Compound	Symmetry	System	Method	Remark	Result
tetragonal Ir2Nb	I4_1/amd, #141	-	DFT (LDA)	-	average DOS within approximately ±0.4 eV of the Fermi level 0.620 states/eV per atom
cubic BiCuIn	F-43m, #216	-	BEEF-vdW	doubtful	average DOS within approximately ±0.4 eV of the Fermi level 0.534 states/eV per atom
tetragonal CoRu2Cr	P4/mmm, #123	Ru(Co)⁰ defect, 32-atom cell	r²SCAN+rVV10	doubtful	average DOS within approximately ±0.4 eV of the Fermi level 0.960 states/eV per atom; spin polarization near the Fermi level -20.41 %; cell spin magnetic moment 2.34 Bohr magnetons; maximum spin magnetic moment on a single atom 2.565 Bohr magnetons
BaScO3	Pm-3m	Bi substituting for Sc, 1 in 8	DFT-PBEsol	-	average DOS within approximately ±0.4 eV of the Fermi level 0.845 states/eV per atom
Sr2Rh4Sn3Bi	P-4m2	-	r²SCAN+SOC	-	average DOS within approximately ±0.4 eV of the Fermi level 0.561 states/eV per atom
tetragonal Sn4Ir4Sr3	I-42m, #121	Sn(Sr)⁰ defect, 33-atom cell	HISS	-	average DOS within approximately ±0.4 eV of the Fermi level 0.382 states/eV per atom
cubic Cu4AgU	F-43m, #216	In(Ag) defect, 12.5% In	DFT (LDA)	not the ground state	average DOS within approximately ±0.4 eV of the Fermi level 1.521 states/eV per atom; spin polarization near the Fermi level 71.94 %; cell spin magnetic moment 10.8 Bohr magnetons; maximum spin magnetic moment on a single atom 1.502 Bohr magnetons
trigonal In3Ni2	P-3m1, #164	Pt(Ni) defect, 1 in 12	DFT-PBEsol	-	average DOS within approximately ±0.4 eV of the Fermi level 0.341 states/eV per atom